Calculated properties

- trigonal BaRu(AsO4)2 in P-3: r2SCAN u_rms,∥c(O, 298 K) 0.138 angstrom, O RMS displacement ⊥ c at 298 K 0.117 angstrom
- monoclinic K2BiScTe4 in P2/m: r2SCAN+rVV10 RMS atomic displacement (K, a axis, 298 K) 0.149 angstrom, r.m.s. amplitude of vibration of potassium parallel to the b axis at 298 K 0.146 angstrom, u_rms,∥c(K, 298 K) 0.138 angstrom, RMS atomic displacement (Bi, a axis, 298 K) 0.111 angstrom, r.m.s. amplitude of vibration of bismuth parallel to the b axis at 298 K 0.106 angstrom, u_rms,∥c(Bi, 298 K) 0.126 angstrom
- KReF8 in P4/nmm: r2SCAN u_rms,∥c(K, 298 K) 0.196 angstrom, K RMS displacement ⊥ c at 298 K 0.173 angstrom, u_rms,∥c(Re, 298 K) 0.120 angstrom, Re RMS displacement ⊥ c at 298 K 0.127 angstrom, u_rms,∥c(F, 298 K) 0.202 angstrom, F RMS displacement ⊥ c at 298 K 0.181 angstrom
- AgSbP2S6 in P-1: r2SCAN+rVV10 RMS atomic displacement (Ag, a axis, 298 K) 0.149 angstrom, r.m.s. amplitude of vibration of silver parallel to the b axis at 298 K 0.184 angstrom, u_rms,∥c(Ag, 298 K) 0.328 angstrom, RMS atomic displacement (Sb, a axis, 298 K) 0.116 angstrom, r.m.s. amplitude of vibration of antimony parallel to the b axis at 298 K 0.130 angstrom, u_rms,∥c(Sb, 298 K) 0.141 angstrom
- monoclinic Sr6TiRu2O12 in C2/m: r2SCAN RMS atomic displacement (Sr, a axis, 298 K) 0.085 angstrom, r.m.s. amplitude of vibration of strontium parallel to the b axis at 298 K 0.085 angstrom, u_rms,∥c(Sr, 298 K) 0.070 angstrom, RMS atomic displacement (Ti, a axis, 298 K) 0.057 angstrom, r.m.s. amplitude of vibration of titanium parallel to the b axis at 298 K 0.057 angstrom, u_rms,∥c(Ti, 298 K) 0.070 angstrom
- monoclinic K2Sn2Se5 in C2/c: r2SCAN+rVV10 RMS atomic displacement (K, a axis, 298 K) 0.193 angstrom, r.m.s. amplitude of vibration of potassium parallel to the b axis at 298 K 0.172 angstrom, u_rms,∥c(K, 298 K) 0.151 angstrom, RMS atomic displacement (Sn, a axis, 298 K) 0.118 angstrom, r.m.s. amplitude of vibration of tin parallel to the b axis at 298 K 0.135 angstrom, u_rms,∥c(Sn, 298 K) 0.112 angstrom
- orthorhombic Y2Co3Al9 in Cmcm: r2SCAN RMS atomic displacement (Y, a axis, 298 K) 0.072 angstrom, r.m.s. amplitude of vibration of yttrium parallel to the b axis at 298 K 0.068 angstrom, u_rms,∥c(Y, 298 K) 0.066 angstrom, RMS atomic displacement (Co, a axis, 298 K) 0.063 angstrom, r.m.s. amplitude of vibration of cobalt parallel to the b axis at 298 K 0.065 angstrom, u_rms,∥c(Co, 298 K) 0.067 angstrom
- chalcopyrite Ga0.5Al0.5P: r2SCAN u_rms,∥c(Ga, 298 K) 0.083 angstrom, Ga RMS displacement ⊥ c at 298 K 0.084 angstrom, u_rms,∥c(Al, 298 K) 0.083 angstrom, Al RMS displacement ⊥ c at 298 K 0.083 angstrom, u_rms,∥c(P, 298 K) 0.078 angstrom, P RMS displacement ⊥ c at 298 K 0.079 angstrom
- MgMnVF6 in P42nm: r2SCAN+U u_rms,∥c(F, 298 K) 0.093 angstrom, F RMS displacement ⊥ c at 298 K 0.113 angstrom
- rhombohedral NaSr3RuO6 in R-3c: r2SCAN u_rms,∥c(Na, 298 K) 0.076 angstrom, Na RMS displacement ⊥ c at 298 K 0.102 angstrom, u_rms,∥c(Sr, 298 K) 0.077 angstrom, Sr RMS displacement ⊥ c at 298 K 0.076 angstrom, u_rms,∥c(Ru, 298 K) 0.058 angstrom, Ru RMS displacement ⊥ c at 298 K 0.058 angstrom
- tetragonal Sr2NiSbO6 in I4/m: r2SCAN+U u_rms,∥c(O, 298 K) 0.095 angstrom, O RMS displacement ⊥ c at 298 K 0.085 angstrom
- tetragonal Ag2HgSiS4 in I-42m: r2SCAN u_rms,∥c(Ag, 298 K) 0.172 angstrom, Ag RMS displacement ⊥ c at 298 K 0.213 angstrom, u_rms,∥c(Hg, 298 K) 0.204 angstrom, Hg RMS displacement ⊥ c at 298 K 0.162 angstrom, u_rms,∥c(Si, 298 K) 0.106 angstrom, Si RMS displacement ⊥ c at 298 K 0.099 angstrom
- orthorhombic Y2TeSe2 in Immm: r2SCAN+rVV10 RMS atomic displacement (Se, a axis, 298 K) 0.096 angstrom, r.m.s. amplitude of vibration of selenium parallel to the b axis at 298 K 0.081 angstrom, u_rms,∥c(Se, 298 K) 0.113 angstrom
- orthorhombic GdTiO3 in Pnma: r2SCAN+U RMS atomic displacement (O, a axis, 298 K) 0.078 angstrom, r.m.s. amplitude of vibration of oxygen parallel to the b axis at 298 K 0.079 angstrom, u_rms,∥c(O, 298 K) 0.077 angstrom
- rhombohedral RhBO3 in R-3c: r2SCAN u_rms,∥c(Rh, 298 K) 0.049 angstrom, Rh RMS displacement ⊥ c at 298 K 0.043 angstrom, u_rms,∥c(B, 298 K) 0.067 angstrom, B RMS displacement ⊥ c at 298 K 0.056 angstrom, u_rms,∥c(O, 298 K) 0.076 angstrom, O RMS displacement ⊥ c at 298 K 0.059 angstrom
- Tutton salt Tl2Ni(SO4)2·6H2O: r2SCAN+U RMS atomic displacement (O, a axis, 298 K) 0.169 angstrom, r.m.s. amplitude of vibration of oxygen parallel to the b axis at 298 K 0.161 angstrom, u_rms,∥c(O, 298 K) 0.166 angstrom
- 1T-ZrS2 in P-3m1: r2SCAN+rVV10 u_rms,∥c(Zr, 298 K) 0.141 angstrom, Zr RMS displacement ⊥ c at 298 K 0.080 angstrom, u_rms,∥c(S, 298 K) 0.111 angstrom, S RMS displacement ⊥ c at 298 K 0.091 angstrom
- orthorhombic Pt2Al in Pnma: r2SCAN RMS atomic displacement (Pt, a axis, 298 K) 0.073 angstrom, r.m.s. amplitude of vibration of platinum parallel to the b axis at 298 K 0.071 angstrom, u_rms,∥c(Pt, 298 K) 0.074 angstrom, RMS atomic displacement (Al, a axis, 298 K) 0.089 angstrom, r.m.s. amplitude of vibration of aluminum parallel to the b axis at 298 K 0.075 angstrom, u_rms,∥c(Al, 298 K) 0.080 angstrom
- tetragonal Na3CoO2 in P42/mnm: r2SCAN u_rms,∥c(Na, 298 K) 0.154 angstrom, Na RMS displacement ⊥ c at 298 K 0.145 angstrom, u_rms,∥c(Co, 298 K) 0.104 angstrom, Co RMS displacement ⊥ c at 298 K 0.106 angstrom, u_rms,∥c(O, 298 K) 0.117 angstrom, O RMS displacement ⊥ c at 298 K 0.115 angstrom
- monoclinic RbCuCl3 in C2/c: r2SCAN+rVV10 RMS atomic displacement (Cl, a axis, 298 K) 0.145 angstrom, r.m.s. amplitude of vibration of chlorine parallel to the b axis at 298 K 0.148 angstrom, u_rms,∥c(Cl, 298 K) 0.157 angstrom
- orthorhombic Ag2BiAlS4 in Pmn21: r2SCAN RMS atomic displacement (Al, a axis, 298 K) 0.112 angstrom, r.m.s. amplitude of vibration of aluminum parallel to the b axis at 298 K 0.134 angstrom, u_rms,∥c(Al, 298 K) 0.129 angstrom, RMS atomic displacement (S, a axis, 298 K) 0.128 angstrom, r.m.s. amplitude of vibration of sulfur parallel to the b axis at 298 K 0.145 angstrom, u_rms,∥c(S, 298 K) 0.148 angstrom
- YSc2AlS6 in R3: r2SCAN u_rms,∥c(Y, 298 K) 0.090 angstrom, Y RMS displacement ⊥ c at 298 K 0.089 angstrom, u_rms,∥c(Sc, 298 K) 0.090 angstrom, Sc RMS displacement ⊥ c at 298 K 0.087 angstrom, u_rms,∥c(Al, 298 K) 0.095 angstrom, Al RMS displacement ⊥ c at 298 K 0.093 angstrom
- YAgP2Se6 in P-31c: r2SCAN+rVV10 u_rms,∥c(Ag, 298 K) 0.331 angstrom, Ag RMS displacement ⊥ c at 298 K 0.271 angstrom, u_rms,∥c(Y, 298 K) 0.142 angstrom, Y RMS displacement ⊥ c at 298 K 0.112 angstrom, u_rms,∥c(P, 298 K) 0.121 angstrom, P RMS displacement ⊥ c at 298 K 0.108 angstrom
- Sr2YMoO6 double perovskite: r2SCAN+U RMS atomic displacement (Mo, a axis, 298 K) 0.056 angstrom, r.m.s. amplitude of vibration of molybdenum parallel to the b axis at 298 K 0.058 angstrom, u_rms,∥c(Mo, 298 K) 0.057 angstrom, RMS atomic displacement (O, a axis, 298 K) 0.091 angstrom, r.m.s. amplitude of vibration of oxygen parallel to the b axis at 298 K 0.095 angstrom, u_rms,∥c(O, 298 K) 0.094 angstrom
- rhombohedral Ag2SnCl6 in R-3: r2SCAN+rVV10 u_rms,∥c(Ag, 298 K) 0.307 angstrom, Ag RMS displacement ⊥ c at 298 K 0.152 angstrom, u_rms,∥c(Sn, 298 K) 0.137 angstrom, Sn RMS displacement ⊥ c at 298 K 0.118 angstrom, u_rms,∥c(Cl, 298 K) 0.161 angstrom, Cl RMS displacement ⊥ c at 298 K 0.150 angstrom
- β-NaFeO2-type MgSnN2: r2SCAN RMS atomic displacement (N, a axis, 298 K) 0.072 angstrom, r.m.s. amplitude of vibration of nitrogen parallel to the b axis at 298 K 0.071 angstrom, u_rms,∥c(N, 298 K) 0.074 angstrom
- tetragonal Ba2Ca2As2O in I4/mmm: r2SCAN+rVV10 u_rms,∥c(O, 298 K) 0.111 angstrom, O RMS displacement ⊥ c at 298 K 0.080 angstrom
- wurtzite-stannite Cu2ZnGeS4 in Pmn21: r2SCAN RMS atomic displacement (Ge, a axis, 298 K) 0.084 angstrom, r.m.s. amplitude of vibration of germanium parallel to the b axis at 298 K 0.084 angstrom, u_rms,∥c(Ge, 298 K) 0.081 angstrom, RMS atomic displacement (S, a axis, 298 K) 0.091 angstrom, r.m.s. amplitude of vibration of sulfur parallel to the b axis at 298 K 0.089 angstrom, u_rms,∥c(S, 298 K) 0.087 angstrom
- monoclinic Cs2NaVO4 in P21/m: r2SCAN RMS atomic displacement (V, a axis, 298 K) 0.106 angstrom, r.m.s. amplitude of vibration of vanadium parallel to the b axis at 298 K 0.098 angstrom, u_rms,∥c(V, 298 K) 0.091 angstrom, RMS atomic displacement (O, a axis, 298 K) 0.146 angstrom, r.m.s. amplitude of vibration of oxygen parallel to the b axis at 298 K 0.139 angstrom, u_rms,∥c(O, 298 K) 0.131 angstrom
- orthorhombic SrAlH5 in Pbcm: r2SCAN RMS atomic displacement (Sr, a axis, 298 K) 0.110 angstrom, r.m.s. amplitude of vibration of strontium parallel to the b axis at 298 K 0.098 angstrom, u_rms,∥c(Sr, 298 K) 0.106 angstrom, RMS atomic displacement (Al, a axis, 298 K) 0.101 angstrom, r.m.s. amplitude of vibration of aluminum parallel to the b axis at 298 K 0.083 angstrom, u_rms,∥c(Al, 298 K) 0.093 angstrom
- Ba3Sb2O in Pbam: r2SCAN+rVV10 RMS atomic displacement (Ba, a axis, 298 K) 0.114 angstrom, r.m.s. amplitude of vibration of barium parallel to the b axis at 298 K 0.118 angstrom, u_rms,∥c(Ba, 298 K) 0.105 angstrom, RMS atomic displacement (Sb, a axis, 298 K) 0.113 angstrom, r.m.s. amplitude of vibration of antimony parallel to the b axis at 298 K 0.111 angstrom, u_rms,∥c(Sb, 298 K) 0.118 angstrom
- rhombohedral Mn2ZrSnO6 in R3: r2SCAN+U u_rms,∥c(Mn, 298 K) 0.090 angstrom, Mn RMS displacement ⊥ c at 298 K 0.075 angstrom, u_rms,∥c(Zr, 298 K) 0.061 angstrom, Zr RMS displacement ⊥ c at 298 K 0.060 angstrom, u_rms,∥c(Sn, 298 K) 0.058 angstrom, Sn RMS displacement ⊥ c at 298 K 0.055 angstrom